Task: estimate the ωB97X-D3(BJ) result for the product complex of the gas-phase ligand exchange Ir(acac)3 + BH3 → IrH(acac)2 + BH2OC(CH3)(CHC(CH3)(O)) (singlet; acac: acetylacetonate).
Answer: interatomic distance R(Ir-O) for the bond cleaved during the reaction 4.40 angstrom, bond order (Mayer) of the Ir–O bond broken on going from reactants to products 0.00, interatomic distance R(B-H) for the bond cleaved during the reaction 4.26 angstrom, bond order (Mayer) of the B–H bond broken on going from reactants to products 0.00, Ir-H internuclear distance for the bond formed in going from reactants to products 1.52 angstrom and MBO(Ir–H) for the bond formed during the reaction 1.01